r2SCAN predicts that an O atom (neighbours Ga at 1.83 Å (which has 3 O), In at 2.18 Å (5 O), In at 2.19 Å (5 O); 2.8 Å from the defect) at an O vacancy holding one H (charge 0; as H on metal; the missing O was bonded to 1 In and 2 Ga; nearest metals Ga at 1.6 Å, In at 2.1 Å, Ga at 2.4 Å, In at 3.5 Å and Zn at 3.5 Å) in low-density amorphous structure of InGaZnO4 at 5.53 grams per cubic centimetre (remark: not checked against measurements; a learned potential made the glass; this form is never the stable one in HSE06) has a ¹⁷O isotropic hfcc of -82.0 MHz, a smallest-magnitude principal value of the ¹⁷O hyperfine tensor of -54.0 MHz, a ¹⁷O hyperfine principal value (intermediate in magnitude) of -54.0 MHz and a principal value of A(¹⁷O) with the largest magnitude of -139 MHz.